formula  space group  method  remark  formation energy [eV per atom]  expt.
Sr3Zn2Sn2  Immm  BEEF-vdW  -  -0.51  -
cobalt phosphoselenide  P2₁/c  DFT (PBEsol)  -  -0.56  -
ordered NiMoSi₁.₅Ge₀.₅  P4mm  HSE06 hybrid DFT  -  -0.11  -
BaSr2Ag3O6  C2/m  r2SCAN meta-GGA  -  -1.64  -
Hf₄Au₄BiSb₃  Fmm2  r2SCAN+D3(BJ)  -  -0.35  -
UV2  P6/mmm  r2SCAN meta-GGA  -  0.52  -
Zr₅Si₂C₃  R-3m  PET-MAD-S 1.6 (machine-learned potential)  -  -0.91  -
AlNi₅  Cmmm  DFT (PBEsol)  -  -0.29  -
Au₄Li₄Ge  I4/mmm  MACE-MPA-0 (machine-learned potential)  -  -0.38  -
Ti₄InO₃  P6₃/mmc  DFT (PBEsol)  -  -1.95  -
HfTaMoS₆  R3  rVV10  -  -1.14  -
Rh₄Zn₃As  I4/mmm  HSE06 hybrid DFT  doubtful: it includes the strain energy of another functional's geometry  -0.64  -
ScMoFe  Imma  SevenNet-0 (machine-learned potential)  -  -0.19  -
Ba₂Mg₆PbSi₂  Cm  HSE06 hybrid DFT  doubtful: it includes the strain energy of another functional's geometry  -0.28  -
In₅AlSb₆  Pm  BEEF-vdW  -  -0.11  -
WMo₂S₂Te₄  P3m1  r2SCAN+D3(BJ)  -  -0.44  -
Cd₂CoPtN  P4/mmm  TM  -  0.21  -
MgTaCo₂  Fm-3m  AM05  doubtful: it includes the strain energy of another functional's geometry  -0.07  -
TaZnGa₂  P4/mmm  HSE06 hybrid DFT  doubtful: it includes the strain energy of another functional's geometry  -0.11  -
ordered Mg₀.₅Hg₀.₅SiP₂  I-4  DFT (PBEsol)  -  -0.27  -
C₁₂H₈AuN₅O₃  C2  DFT-LDA  doubtful: it includes the strain energy of another functional's geometry  -0.04  -
hexagonal Ni₃Sn  -  TM  doubtful: it includes the strain energy of another functional's geometry  -0.28  formation enthalpy -24.6 kcal/mol (MgCd3 type, 298 K)
AuCu₄In₃  P3m1  AM05  doubtful: it includes the strain energy of another functional's geometry  0.19  -
Hf3PtCu2Zn3  P-62m  optB88-vdW  doubtful: it includes the strain energy of another functional's geometry  -0.37  -
AlPSe  P2₁/m  rev-vdW-DF2  -  -0.50  -
Ti₄AlGeC₂  P-6m2  PET-OMat-S (machine-learned potential)  -  -0.79  -
Li₂HgSnS₂Te₂  C2  OFR2  doubtful: it includes the strain energy of another functional's geometry  -0.64  -
VMnGa  I4mm  DFT (PBEsol)  -  -0.26  -
LiAgPb₂S₃  Cm  HSE06 hybrid DFT  -  -0.64  -
HfPo  Fm-3m  PET-MAD-S 1.6 (machine-learned potential)  -  0.26  -
Cs3TeO4F  I4/mcm  SevenNet-0 (machine-learned potential)  -  -1.72  -
Ca₂PdAu₃In₂  P3m1  LAK  doubtful: it includes the strain energy of another functional's geometry  -0.62  -